Relaxed structures from a DFT study of a regular Si-N bond near the interface of Si4O5N2 on Si(001)

They can include metastable forms and reference structures, such as a clean host or a free molecule. Learned potentials proposed many of the starting structures, and made any amorphous part.

A reaction's end (H8N22O54Si154), relaxed in r2SCAN:
238
Lattice="11.5491 0 0 0 11.5491 0 -0.5436 -0.5228 28.8671" pbc="T T T"
O 10.914 7.298 0.166
O 3.306 11.328 0.32
O 0.398 11.355 0.295
Si 10.303 11.425 0.494
Si 9.301 3.849 0.566
O 5.151 6.028 0.589
Si 4.574 7.54 0.647
Si 4.948 11.256 0.621
Si 2.197 3.562 0.65
Si 5.198 3.287 0.824
Si 9.468 7.454 1.004
Si 2.274 7.591 1.01
Si 1.848 11.355 1.116
Si 9.562 1.794 1.808
O 5.555 8.076 1.835
Si 5.472 5.24 2.034
Si 1.792 5.529 2.018
Si 9.552 9.586 1.957
Si 5.486 1.46 2.132
Si 1.838 1.83 2.228
Si 9.379 5.52 2.226
Si 5.534 9.667 2.283
Si 1.818 9.426 2.374
Si 7.584 1.723 3.259
Si 11.353 1.861 3.409
Si 7.389 5.607 3.413
Si 11.403 5.562 3.425
Si 7.616 9.656 3.386
Si 3.648 5.562 3.502
Si 11.338 9.459 3.51
Si 3.697 1.726 3.627
Si 3.688 9.569 3.736
Si 7.495 3.651 4.73
Si 7.497 7.612 4.7
Si 7.581 -0.063 4.815
Si 11.354 7.502 4.81
Si 11.362 11.45 4.781
Si 3.697 3.687 4.912
Si 11.377 3.705 4.857
Si 3.696 7.515 4.871
Si 3.639 11.449 5.05
Si 9.405 7.534 6.133
Si 9.474 -0.104 6.19
Si 1.744 3.683 6.236
Si 5.643 3.674 6.212
Si 9.412 3.702 6.159
Si 1.733 7.537 6.186
Si 5.64 7.557 6.18
Si 5.657 11.428 6.218
Si 1.665 -0.112 6.254
Si 5.648 5.628 7.548
Si 9.415 5.631 7.537
Si 1.706 9.477 7.537
Si 5.617 9.482 7.548
Si 9.44 9.48 7.506
Si 1.721 1.782 7.615
Si 5.626 1.769 7.59
Si 9.451 1.795 7.568
Si 1.743 5.629 7.576
Si 3.682 1.755 8.919
Si 7.534 1.762 8.945
Si 3.698 5.635 8.911
Si 7.532 5.631 8.948
Si 11.35 5.632 8.922
Si 3.651 9.498 8.868
Si 7.536 9.49 8.909
Si 11.349 9.487 8.902
Si 11.358 1.782 8.959
Si -0.184 -0.16 10.312
Si 3.67 -0.166 10.281
Si 7.522 -0.159 10.32
Si -0.182 3.699 10.295
Si 3.686 3.68 10.257
Si 7.52 3.685 10.278
Si -0.183 7.587 10.268
Si 3.66 7.597 10.25
Si 7.529 7.583 10.28
Si 9.431 3.649 11.626
Si 1.769 3.662 11.627
Si 5.596 3.689 11.632
Si 1.741 7.564 11.641
Si 9.458 7.602 11.633
Si 5.581 7.66 11.611
Si 1.767 -0.169 11.667
Si 5.572 -0.16 11.674
Si 9.446 -0.154 11.692
Si 1.742 5.593 12.948
Si 9.466 5.616 12.859
Si 5.529 5.699 12.854
Si 1.75 1.751 13.039
Si 5.569 1.766 13.025
Si 9.435 1.765 13.066
Si 1.808 9.47 13.06
Si 5.623 9.517 13.121
Si 9.444 9.488 13.08
Si 7.498 5.774 14.067
Si -0.216 5.438 14.251
Si 3.671 5.685 14.297
Si -0.173 1.702 14.423
Si 7.477 1.743 14.41
Si 3.667 1.807 14.427
Si -0.141 9.437 14.38
Si 3.706 9.461 14.519
Si 7.562 9.593 14.54
Si 7.306 3.879 15.34
Si -0.092 7.385 15.498
Si 7.522 7.517 15.65
Si 3.559 3.811 15.714
Si -0.178 -0.231 15.804
Si 3.734 -0.104 15.813
Si -0.261 3.591 15.824
Si 3.714 7.48 15.87
Si 7.622 -0.03 16.059
Si 9.096 3.858 16.76
Si 5.531 4.431 16.809
Si 9.553 7.092 16.762
Si 1.678 6.874 16.939
Si 1.75 0.167 17.03
Si 5.72 6.819 17.006
H 1.737 1.666 17.053
Si 1.681 4.366 17.07
Si 5.58 -0.1 17.309
N 9.529 5.418 17.379
Si 9.686 -0.03 17.471
O 8.256 2.824 17.821
H 7.547 5.414 17.786
O 5.327 10.045 18.18
O 5.801 3.781 18.334
O 1.365 7.815 18.258
H 7.22 5.129 18.38
N 9.813 7.654 18.402
O 10.23 1.139 18.524
N 5.675 1.233 18.467
O 9.505 10.246 18.463
Si 6.844 2.555 18.61
O 1.976 3.707 18.555
O 6.123 7.12 18.586
Si 9.781 6.031 18.943
Si 1.845 -0.076 19.367
Si 9.411 8.946 19.418
O -0.364 5.452 19.492
Si 4.429 9.897 19.549
N 3.557 -0.147 19.628
O 3.417 8.63 19.59
Si 1.81 8.353 19.712
Si 4.542 1.264 19.812
N 1.046 1.474 19.95
Si 7.133 7.107 19.882
Si 10.866 1.32 20.029
Si 1.932 3.022 20.031
N 7.819 8.693 19.998
O 7.346 2.348 20.128
N 8.525 5.973 20.098
N 1.186 9.972 20.063
N 3.491 2.493 20.566
O 1.384 7.092 20.723
O 7.57 -0.281 20.814
O 10.378 9.018 20.773
O 5.433 9.697 20.8
O 10.602 -0.014 20.896
O 10.141 2.497 20.886
Si 0.48 5.69 20.857
O 1.35 4.274 20.997
H 6.2 6.831 20.973
Si 7.034 9.761 21.065
Si -0.1 10.191 21.186
Si 7.034 1.195 21.252
N 5.357 1.119 21.375
Si 9.031 5.667 21.713
N 10.764 5.867 22.044
H 2.88 0.523 22.103
Si 3.87 1.603 22.084
O 8.63 4.175 22.194
Si 9.252 2.688 22.255
O 7.991 1.676 22.463
O 8.121 6.708 22.556
O 7.333 9.279 22.597
O 0.537 10.385 22.675
Si 7.242 7.826 23.314
O 5.653 7.44 23.365
O 10.176 2.469 23.554
O 3.939 2.057 23.651
Si 10.962 6.162 23.731
H 1.228 4.696 23.763
O 10.806 7.747 24.084
Si 1.007 10.904 24.167
H 7.076 4.389 24.337
N 0.866 5.462 24.316
O 3.232 8.103 24.332
O 2.516 -0.06 24.38
O 9.647 5.534 24.467
O 0.057 0.575 24.623
Si 4.713 7.524 24.683
Si 3.581 1.051 24.922
Si 10.486 1.689 24.934
N 7.842 7.759 24.92
N 0.879 9.497 25.128
N 7.11 4.961 25.169
Si 8.386 6.094 25.32
Si 10.908 8.765 25.349
O 4.917 0.284 25.423
O 4.603 6.038 25.368
O 9.793 9.929 25.428
Si 2.201 8.515 25.538
O 9.209 0.939 25.591
N 5.382 8.629 25.819
O 11 2.806 25.972
Si 1.353 5.56 25.97
Si 7.064 8.842 26.033
N 7.275 10.565 26.02
O 3.03 1.963 26.139
Si 5.733 5.155 26.165
O 1.81 7.091 26.211
Si 8.903 11.032 26.236
O 2.482 4.484 26.402
Si 5.935 -0.07 26.654
O 10.881 7.931 26.73
O 2.963 9.391 26.651
N 5.099 3.683 26.793
N 8.871 6.166 26.946
Si 3.405 3.298 27.017
N 0.008 5.269 27.013
Si 4.457 9.111 27.17
O 6.495 1.308 27.302
Si -0.393 3.629 27.347
O 6.293 6.046 27.414
Si 10.46 6.523 27.429
O 7.457 8.393 27.552
O 9.23 11.03 27.829
Si 6.082 2.763 27.927
Si 7.625 6.806 27.948
N 5.103 10.547 27.88
O 0.726 2.839 28.193
O 4.375 7.896 28.217
O 9.893 3.604 28.322
O 7.434 3.459 28.475
H 1.21 7.315 28.523
N 3.192 2.993 28.731

A reaction's end (H8N22O54Si154), relaxed in r2SCAN:
238
Lattice="11.5491 0 0 0 11.5491 0 -0.5436 -0.5228 28.8671" pbc="T T T"
O 10.916 7.296 0.173
O 3.307 11.327 0.325
O 0.398 11.352 0.296
Si 10.304 11.421 0.498
Si 9.3 3.847 0.567
O 5.148 6.024 0.588
Si 4.95 11.257 0.627
Si 2.196 3.558 0.651
Si 4.572 7.536 0.651
Si 5.198 3.284 0.825
Si 9.47 7.451 1.01
Si 2.273 7.586 1.012
Si 1.848 11.352 1.117
Si 9.563 1.792 1.806
O 5.558 8.071 1.834
Si 5.472 5.237 2.034
Si 1.793 5.524 2.018
Si 9.554 9.583 1.958
Si 5.49 1.459 2.133
Si 1.837 1.828 2.227
Si 9.38 5.516 2.228
Si 5.537 9.663 2.282
Si 1.818 9.422 2.372
Si 7.588 1.722 3.257
Si 11.353 1.86 3.405
Si 7.39 5.603 3.413
Si 11.405 5.557 3.425
Si 7.619 9.652 3.384
Si 3.649 5.559 3.5
Si 11.339 9.454 3.507
Si 3.698 1.725 3.623
Si 3.689 9.564 3.73
Si 7.498 3.648 4.729
Si 7.5 7.609 4.698
Si 7.587 -0.066 4.809
Si 11.356 7.498 4.806
Si 11.362 11.448 4.772
Si 3.7 3.685 4.909
Si 11.379 3.701 4.855
Si 3.699 7.513 4.866
Si 3.642 11.447 5.038
Si 9.408 7.531 6.13
Si 9.479 -0.108 6.184
Si 1.747 3.68 6.229
Si 5.644 3.668 6.209
Si 9.415 3.698 6.158
Si 1.736 7.534 6.178
Si 5.641 7.555 6.175
Si 1.667 11.434 6.236
Si 5.66 11.425 6.203
Si 5.65 5.624 7.541
Si 9.42 5.627 7.534
Si 1.71 9.479 7.52
Si 5.62 9.486 7.535
Si 9.446 9.478 7.502
Si 1.724 1.774 7.599
Si 5.627 1.758 7.58
Si 9.456 1.789 7.564
Si 1.746 5.627 7.567
Si 3.652 9.504 8.85
Si 3.68 1.739 8.903
Si 7.535 1.751 8.932
Si 11.369 1.773 8.949
Si 3.7 5.631 8.903
Si 7.532 5.628 8.939
Si 11.357 5.63 8.915
Si 7.536 9.493 8.896
Si 11.362 9.489 8.89
Si 3.686 3.662 10.232
Si 3.666 7.607 10.225
Si -0.174 -0.164 10.309
Si 3.661 -0.173 10.28
Si 7.526 -0.163 10.317
Si -0.166 3.691 10.279
Si 7.517 3.674 10.259
Si -0.164 7.591 10.254
Si 7.527 7.586 10.262
Si 1.784 3.648 11.615
Si 9.438 3.633 11.589
Si 5.589 3.67 11.607
Si 1.763 7.572 11.629
Si 9.465 7.62 11.595
Si 5.577 7.666 11.591
Si 1.764 -0.177 11.686
Si 5.567 -0.164 11.661
Si 9.457 -0.159 11.683
Si 9.489 5.618 12.773
Si 5.5 5.688 12.804
Si 1.812 5.593 12.912
Si 5.566 1.756 13.015
Si 1.749 1.753 13.054
Si 9.445 1.762 13.051
Si 1.801 9.455 13.082
Si 5.617 9.518 13.11
Si 9.449 9.486 13.075
Si 7.476 5.776 13.965
Si -0.147 5.435 14.164
Si 3.703 5.673 14.308
Si -0.181 1.704 14.439
Si 7.484 1.726 14.385
Si 3.675 1.808 14.435
Si -0.156 9.399 14.411
Si 3.713 9.455 14.527
Si 7.556 9.611 14.521
Si 7.318 3.869 15.279
H 9.083 5.272 15.264
H 9.676 5.769 15.257
Si -0.123 7.329 15.532
Si 7.523 7.522 15.577
Si 3.611 3.804 15.744
Si -0.186 -0.245 15.811
Si 3.733 -0.105 15.819
Si -0.252 3.624 15.81
Si 3.735 7.472 15.878
Si 7.62 -0.022 16.061
Si 9.062 3.845 16.786
Si 5.618 4.448 16.801
Si 9.471 7.033 16.816
Si 1.688 6.87 16.936
Si 1.744 0.167 17.031
H 1.727 1.666 17.044
Si 5.781 6.797 16.956
Si 1.703 4.367 17.067
Si 5.575 -0.052 17.318
Si 9.68 -0.047 17.482
N 9.256 5.392 17.511
O 8.284 2.715 17.767
O 1.369 7.829 18.242
O 5.354 10.101 18.219
O 6.041 3.943 18.342
N 5.641 1.331 18.44
N 9.767 7.622 18.441
O 10.239 1.114 18.536
O 6.293 6.968 18.514
O 9.477 10.227 18.469
Si 6.889 2.583 18.611
O 1.97 3.706 18.557
Si 9.694 6.001 19.008
Si 1.837 -0.061 19.369
Si 9.383 8.933 19.436
O 11.132 5.438 19.494
N 3.552 -0.113 19.628
O 3.41 8.659 19.576
Si 4.422 9.932 19.564
Si 1.801 8.366 19.7
Si 4.532 1.31 19.804
Si 7.13 7.065 19.905
Si 10.861 1.32 20.041
N 1.04 1.482 19.959
Si 1.918 3.034 20.038
N 7.792 8.668 20.025
O 7.394 2.321 20.117
N 1.177 9.983 20.063
N 8.474 5.934 20.175
N 3.48 2.52 20.576
O 1.355 7.099 20.7
O 7.554 -0.301 20.813
Si 0.447 5.697 20.846
O 10.364 9.024 20.781
O 5.407 9.704 20.826
O 10.597 -0.008 20.918
O 10.136 2.502 20.894
H 6.127 6.848 20.949
O 1.328 4.288 20.991
Si 7.011 9.746 21.082
Si 7.043 1.185 21.245
Si -0.109 10.193 21.193
N 5.362 1.153 21.357
Si 9.009 5.648 21.771
H 2.892 0.528 22.1
Si 3.875 1.614 22.084
N 10.748 5.867 22.056
Si 9.252 2.67 22.269
O 8.622 4.154 22.252
O 7.995 1.651 22.465
O 8.093 6.694 22.6
O 7.318 9.278 22.617
O 0.536 10.38 22.681
Si 7.226 7.829 23.34
O 5.639 7.441 23.38
O 10.187 2.443 23.557
O 3.947 2.056 23.653
Si 10.963 6.167 23.74
H 1.241 4.715 23.761
O 10.802 7.753 24.086
Si 1.009 10.899 24.171
H 7.075 4.393 24.346
N 0.867 5.47 24.322
O 3.225 8.103 24.345
O 2.519 -0.062 24.376
O 9.649 5.541 24.481
O 0.062 0.565 24.642
Si 4.704 7.524 24.699
Si 3.583 1.048 24.922
Si 10.491 1.679 24.945
N 7.834 7.763 24.941
N 0.877 9.496 25.136
N 7.108 4.965 25.178
Si 8.383 6.098 25.332
O 4.917 0.282 25.426
O 4.597 6.039 25.383
Si 10.905 8.767 25.355
O 9.789 9.929 25.433
O 9.209 0.937 25.602
Si 2.196 8.515 25.552
N 5.376 8.632 25.831
O 11.001 2.805 25.974
Si 1.352 5.561 25.977
N 7.272 10.564 26.03
O 3.029 1.961 26.138
Si 7.056 8.844 26.052
Si 5.731 5.156 26.175
O 1.809 7.09 26.226
Si 8.9 11.03 26.243
O 2.479 4.481 26.406
Si 5.933 -0.069 26.659
O 10.879 7.929 26.733
O 2.956 9.396 26.662
N 5.098 3.681 26.797
Si 3.404 3.295 27.019
N 0.006 5.268 27.017
N 8.868 6.168 26.957
Si 4.45 9.115 27.18
O 6.495 1.309 27.304
Si -0.394 3.627 27.35
O 6.291 6.046 27.425
Si 10.459 6.522 27.435
O 7.448 8.394 27.571
O 9.228 11.024 27.834
Si 6.081 2.763 27.929
N 5.101 10.55 27.886
Si 7.623 6.806 27.96
O 0.725 2.836 28.195
O 4.369 7.898 28.223
O 9.891 3.601 28.322
O 7.433 3.46 28.478
H 1.216 7.309 28.522
N 3.192 2.988 28.732

A reaction's end (H8N22O54Si154), relaxed in r2SCAN:
238
Lattice="11.5491 0 0 0 11.5491 0 -0.5436 -0.5228 28.8671" pbc="T T T"
O 10.922 7.294 0.183
O 3.313 11.337 0.334
O 0.404 11.36 0.302
Si 10.31 11.426 0.512
Si 9.309 3.849 0.559
O 5.144 6.036 0.588
Si 4.955 11.269 0.637
Si 2.201 3.562 0.651
Si 4.572 7.548 0.658
Si 5.202 3.289 0.827
Si 9.477 7.458 1.018
Si 2.274 7.598 1.022
Si 1.853 11.361 1.125
Si 9.572 1.8 1.811
O 5.564 8.081 1.837
Si 5.477 5.245 2.03
Si 1.801 5.532 2.019
Si 9.563 9.59 1.968
Si 5.499 1.469 2.14
Si 1.845 1.837 2.233
Si 9.391 5.518 2.224
Si 5.547 9.672 2.287
Si 1.826 9.434 2.383
Si 7.597 1.731 3.262
Si 11.362 1.87 3.411
Si 7.399 5.612 3.406
Si 11.414 5.567 3.424
Si 7.627 9.663 3.39
Si 3.658 5.57 3.501
Si 11.348 9.466 3.518
Si 3.707 1.736 3.629
Si 3.701 9.577 3.738
Si 7.509 3.661 4.726
Si 7.511 7.617 4.695
Si 7.596 -0.055 4.816
Si 11.367 7.507 4.809
Si 11.374 11.46 4.783
Si 3.711 3.698 4.91
Si 11.389 3.714 4.855
Si 3.71 7.523 4.868
Si 3.655 -0.089 5.048
Si 9.418 7.541 6.13
Si 1.681 -0.102 6.249
Si 5.673 -0.108 6.216
Si 9.489 -0.094 6.191
Si 1.757 3.694 6.228
Si 5.66 3.686 6.204
Si 9.425 3.712 6.155
Si 1.748 7.544 6.181
Si 5.655 7.567 6.174
Si 5.666 5.638 7.54
Si 9.431 5.638 7.532
Si 1.726 9.486 7.527
Si 5.634 9.493 7.54
Si 9.457 9.488 7.503
Si 1.738 1.796 7.604
Si 5.648 1.786 7.582
Si 9.468 1.807 7.565
Si 1.758 5.637 7.568
Si 3.701 1.778 8.899
Si 7.553 1.778 8.94
Si 3.715 5.644 8.898
Si 7.547 5.641 8.941
Si 11.367 5.641 8.913
Si 3.669 9.51 8.861
Si 7.551 9.502 8.902
Si 11.373 9.497 8.891
Si 11.379 1.795 8.95
Si 3.705 3.694 10.248
Si 3.681 7.602 10.235
Si -0.157 -0.148 10.297
Si 3.689 -0.139 10.254
Si 7.54 -0.145 10.31
Si -0.159 3.711 10.287
Si 7.54 3.699 10.276
Si -0.158 7.596 10.253
Si 7.547 7.593 10.27
Si 1.797 -0.136 11.648
Si 1.792 3.682 11.621
Si 5.612 3.693 11.624
Si 9.457 3.666 11.618
Si 1.766 7.572 11.626
Si 9.483 7.623 11.611
Si 5.597 7.653 11.598
Si 5.58 -0.142 11.65
Si 9.473 -0.141 11.669
Si 9.51 5.643 12.838
Si 5.559 5.692 12.855
Si 1.768 1.779 13.037
Si 5.588 1.771 13.02
Si 9.453 1.773 13.043
Si 1.776 5.609 12.95
Si 1.847 9.493 13.015
Si 5.618 9.526 13.075
Si 9.464 9.506 13.058
Si 7.547 5.779 14.039
Si -0.186 5.503 14.25
Si 3.706 5.675 14.312
Si -0.091 9.507 14.324
Si 7.505 1.733 14.394
Si -0.165 1.76 14.412
Si 3.685 1.813 14.429
Si 3.723 9.438 14.499
Si 7.542 9.624 14.471
Si 7.381 3.889 15.318
Si 0.009 7.486 15.463
Si 7.536 7.565 15.556
Si 3.6 3.805 15.745
Si -0.168 -0.183 15.769
Si 3.712 -0.129 15.779
Si -0.291 3.656 15.821
Si 3.772 7.467 15.89
Si 7.609 -0.07 16.041
H 9.609 5.73 16.482
Si 9.587 7.229 16.598
Si 5.628 4.417 16.773
Si 9.024 3.558 16.879
Si 1.749 0.155 17.027
Si 5.827 6.769 16.966
Si 1.718 6.873 16.95
H 1.78 1.653 17.078
Si 1.681 4.356 17.069
Si 5.531 -0.142 17.275
Si 9.68 -0.138 17.425
O 8.07 2.256 17.497
O 5.305 10.019 18.181
O 6.05 3.829 18.279
N 9.139 4.419 18.333
N 9.64 7.413 18.319
O 1.373 7.773 18.29
O 9.652 10.04 18.316
N 5.537 1.226 18.41
O 10.17 1.014 18.533
Si 6.799 2.408 18.504
O 6.323 6.883 18.535
O 1.921 3.682 18.559
Si 9.679 5.86 19.027
H 8.788 3.876 19.117
Si 9.416 8.8 19.334
Si 1.819 -0.121 19.365
O -0.342 5.58 19.499
N 3.524 -0.184 19.645
O 3.438 8.592 19.609
Si 4.422 9.881 19.562
Si 1.832 8.314 19.739
Si 4.476 1.249 19.791
N 1 1.423 19.945
Si 7.163 7.089 19.912
N 7.812 8.7 19.924
Si 10.825 1.228 20.026
O 7.388 2.268 20.006
Si 1.869 2.993 20.033
N 1.191 9.926 20.068
N 8.531 6.057 20.267
N 3.433 2.468 20.56
O 10.405 8.893 20.678
O 7.574 -0.294 20.779
O 1.429 7.077 20.782
O 5.447 9.697 20.798
O 10.562 -0.116 20.882
O 10.111 2.416 20.881
Si 0.475 5.704 20.881
O 1.297 4.249 20.998
H 6.166 6.938 20.974
Si 7.056 9.744 21.03
Si 7.032 1.185 21.189
Si -0.12 10.1 21.164
N 5.353 1.146 21.319
Si 9.037 5.672 21.826
H 2.917 0.476 22.104
Si 3.869 1.588 22.072
N 10.777 5.863 22.094
O 8.655 4.147 22.209
Si 9.242 2.652 22.256
O 7.95 1.677 22.422
O 7.383 9.248 22.554
O 8.083 6.642 22.698
O 0.504 10.318 22.666
O 5.638 7.493 23.387
Si 7.234 7.84 23.35
O 3.941 2.041 23.637
O 10.156 2.427 23.556
H 1.277 4.737 23.781
Si 10.982 6.164 23.773
O 10.794 7.75 24.11
Si 0.995 10.877 24.145
H 7.072 4.414 24.348
N 0.892 5.482 24.348
O 2.5 -0.065 24.362
O 3.222 8.115 24.359
O 9.667 5.532 24.511
O 0.043 0.548 24.597
Si 4.706 7.545 24.708
Si 3.569 1.042 24.912
Si 10.493 1.672 24.94
N 7.833 7.785 24.956
N 0.873 9.495 25.141
N 7.114 4.976 25.187
Si 8.388 6.112 25.335
O 4.902 0.278 25.427
O 4.607 6.053 25.38
Si 10.903 8.769 25.374
O 9.788 9.931 25.454
O 9.219 0.942 25.624
Si 2.195 8.525 25.567
N 5.373 8.647 25.846
O 11.034 2.797 25.957
Si 1.366 5.572 26.002
N 7.271 10.577 26.037
O 3.027 1.972 26.122
Si 7.053 8.857 26.069
Si 5.735 5.169 26.18
O 1.822 7.102 26.254
Si 8.899 11.035 26.26
O 2.49 4.493 26.426
Si 5.927 -0.058 26.66
O 2.953 9.418 26.669
N 5.101 3.691 26.798
O 10.888 7.934 26.753
Si 3.41 3.295 27.019
N 0.008 5.269 27.024
N 8.868 6.183 26.964
Si 4.446 9.132 27.191
O 6.493 1.323 27.295
Si -0.387 3.621 27.338
O 6.291 6.058 27.432
Si 10.461 6.523 27.445
O 7.444 8.407 27.587
Si 6.083 2.773 27.93
N 5.101 10.566 27.893
O 9.222 11.025 27.852
Si 7.624 6.818 27.97
O 0.727 2.839 28.198
O 4.362 7.913 28.231
O 9.883 3.579 28.29
O 7.431 3.469 28.487
H 1.21 7.326 28.537
N 3.196 2.982 28.731

A reaction's end (H8N22O54Si154), relaxed in HSE06:
238
Lattice="11.5491 0 0 0 11.5491 0 -0.5436 -0.5228 28.8671" pbc="T T T"
O 10.915 7.285 0.162
O 3.3 11.323 0.338
O 0.392 11.356 0.321
Si 10.3 11.423 0.516
Si 9.302 3.836 0.57
O 5.151 6.034 0.61
Si 4.941 11.252 0.628
Si 2.196 3.568 0.66
Si 4.574 7.543 0.672
Si 5.183 3.294 0.83
Si 9.474 7.449 0.999
Si 2.275 7.587 1.037
Si 1.845 11.355 1.132
Si 9.566 1.792 1.827
O 5.553 8.079 1.857
Si 5.466 5.242 2.049
Si 1.798 5.526 2.041
Si 9.557 9.579 1.968
Si 5.48 1.463 2.134
Si 1.843 1.833 2.238
Si 9.382 5.517 2.226
Si 5.532 9.669 2.297
Si 1.817 9.427 2.391
Si 7.581 1.722 3.264
Si 11.358 1.863 3.42
Si 7.393 5.603 3.42
Si 11.402 5.559 3.435
Si 7.618 9.654 3.393
Si 3.649 5.564 3.521
Si 11.338 9.457 3.524
Si 3.7 1.726 3.637
Si 3.688 9.571 3.749
Si 7.497 3.649 4.736
Si 7.499 7.61 4.704
Si 7.583 -0.063 4.819
Si 11.355 7.499 4.819
Si 11.363 11.451 4.789
Si 3.701 3.687 4.923
Si 11.378 3.705 4.867
Si 3.697 7.518 4.883
Si 3.64 11.452 5.06
Si 9.404 7.533 6.138
Si 9.475 -0.102 6.194
Si 1.746 3.684 6.243
Si 5.647 3.673 6.219
Si 9.412 3.7 6.165
Si 1.734 7.536 6.194
Si 5.644 7.557 6.186
Si 5.66 11.428 6.223
Si 1.665 -0.111 6.26
Si 9.416 5.63 7.541
Si 1.707 9.478 7.541
Si 9.441 9.481 7.508
Si 1.722 1.782 7.62
Si 5.629 1.768 7.595
Si 9.452 1.795 7.573
Si 1.744 5.63 7.582
Si 5.65 5.629 7.552
Si 5.62 9.483 7.551
Si 3.684 1.755 8.92
Si 7.537 1.761 8.948
Si 3.7 5.636 8.914
Si 11.351 5.633 8.925
Si 3.653 9.499 8.869
Si 7.539 9.492 8.912
Si 11.35 9.489 8.903
Si 11.359 1.782 8.962
Si 7.533 5.633 8.951
Si -0.183 -0.159 10.313
Si 3.672 -0.166 10.282
Si 7.525 -0.158 10.322
Si -0.18 3.7 10.295
Si 3.688 3.681 10.256
Si 7.522 3.686 10.278
Si -0.181 7.589 10.267
Si 3.661 7.599 10.25
Si 7.531 7.585 10.281
Si 1.772 3.664 11.624
Si 5.598 3.688 11.628
Si 9.434 3.65 11.623
Si 1.742 7.567 11.64
Si 9.46 7.606 11.631
Si 5.582 7.663 11.608
Si 1.768 -0.167 11.667
Si 5.574 -0.16 11.673
Si 9.449 -0.152 11.692
Si 5.53 5.698 12.843
Si 1.745 5.596 12.944
Si 9.471 5.619 12.852
Si 1.752 1.754 13.036
Si 5.571 1.767 13.021
Si 9.437 1.768 13.062
Si 1.809 9.472 13.058
Si 5.625 9.517 13.119
Si 9.446 9.49 13.079
Si 7.499 5.776 14.051
Si -0.213 5.442 14.245
Si 3.677 5.684 14.288
Si -0.171 1.708 14.417
Si 7.479 1.746 14.405
Si 3.67 1.809 14.421
Si -0.139 9.439 14.378
Si 3.708 9.46 14.515
Si 7.563 9.596 14.536
Si 7.311 3.886 15.328
Si -0.088 7.387 15.496
Si 7.527 7.512 15.633
Si 3.566 3.814 15.705
Si -0.178 -0.224 15.796
Si 3.731 -0.102 15.804
Si -0.259 3.6 15.814
Si 3.724 7.474 15.858
Si 7.618 -0.025 16.053
Si 9.096 3.863 16.751
Si 5.539 4.436 16.797
Si 9.552 7.086 16.752
Si 1.689 6.87 16.926
Si 1.75 0.185 17.017
H 1.736 1.685 17.02
Si 5.732 6.817 16.995
Si 1.686 4.367 17.056
Si 5.572 -0.09 17.304
N 9.531 5.419 17.377
Si 9.685 -0.026 17.464
O 8.251 2.818 17.797
H 7.555 5.413 17.76
O 1.393 7.807 18.247
O 5.322 10.059 18.175
O 5.808 3.784 18.318
H 7.22 5.132 18.355
N 9.798 7.657 18.389
O 9.501 10.246 18.443
O 10.229 1.135 18.523
N 5.667 1.243 18.454
O 1.972 3.712 18.543
Si 6.843 2.556 18.594
O 6.144 7.121 18.57
Si 9.774 6.039 18.939
Si 1.846 -0.065 19.354
Si 9.411 8.953 19.405
O 11.177 5.47 19.493
Si 4.429 9.912 19.545
N 3.556 -0.135 19.616
O 3.424 8.642 19.59
Si 1.821 8.357 19.7
Si 4.538 1.277 19.8
N 1.046 1.481 19.936
Si 7.14 7.118 19.874
Si 10.87 1.317 20.025
Si 1.929 3.032 20.019
N 7.822 8.705 19.996
N 1.195 9.977 20.044
O 7.351 2.339 20.107
N 8.522 5.983 20.096
N 3.484 2.499 20.557
O 1.386 7.102 20.713
O 10.389 9.023 20.747
O 7.567 -0.278 20.831
O 5.434 9.711 20.791
O 10.62 -0.018 20.888
O 10.145 2.479 20.897
Si 0.478 5.704 20.851
O 1.346 4.286 20.98
H 6.198 6.85 20.961
Si 7.032 9.765 21.065
Si 7.03 1.203 21.241
Si -0.087 10.188 21.171
N 5.353 1.136 21.357
Si 9.032 5.674 21.71
N 10.765 5.885 22.041
H 2.881 0.522 22.091
Si 3.867 1.605 22.072
O 8.649 4.177 22.18
Si 9.25 2.686 22.256
O 7.975 1.694 22.453
O 8.107 6.703 22.553
O 7.32 9.269 22.592
O 0.549 10.372 22.662
Si 7.229 7.82 23.311
O 5.642 7.437 23.368
O 3.944 2.047 23.64
O 10.152 2.455 23.568
Si 10.955 6.168 23.731
H 1.226 4.709 23.75
O 10.799 7.747 24.097
Si 1.006 10.895 24.155
H 7.077 4.382 24.348
N 0.853 5.459 24.314
O 3.233 8.091 24.341
O 2.505 -0.049 24.371
O 9.636 5.541 24.454
O 0.04 0.555 24.604
Si 4.713 7.517 24.692
Si 3.581 1.049 24.914
Si 10.481 1.67 24.939
N 7.826 7.757 24.917
N 0.882 9.491 25.123
N 7.112 4.96 25.175
Si 8.381 6.099 25.315
O 4.907 0.27 25.423
O 4.614 6.035 25.376
Si 10.912 8.761 25.363
Si 2.198 8.501 25.542
O 9.789 9.912 25.466
O 9.213 0.919 25.61
N 5.376 8.624 25.83
O 11.009 2.776 25.981
Si 1.344 5.549 25.965
Si 7.056 8.839 26.037
N 7.269 10.561 26.036
O 3.044 1.967 26.131
Si 5.74 5.153 26.174
O 1.804 7.077 26.208
Si 8.899 11.021 26.262
O 2.476 4.476 26.394
Si 5.92 -0.079 26.658
O 10.9 7.92 26.737
O 2.957 9.368 26.66
N 5.099 3.686 26.804
N 8.876 6.175 26.936
Si 3.405 3.3 27.015
N 0 5.253 27.007
Si 4.45 9.101 27.183
O 6.465 1.303 27.306
Si -0.402 3.614 27.348
O 6.304 6.037 27.424
Si 10.464 6.515 27.427
O 7.454 8.387 27.551
Si 6.069 2.756 27.937
Si 7.635 6.806 27.943
N 5.09 10.541 27.886
O 9.22 11.025 27.854
O 0.709 2.846 28.22
O 4.372 7.9 28.243
O 9.872 3.588 28.306
O 7.422 3.428 28.503
H 1.215 7.292 28.545
N 3.184 3 28.729
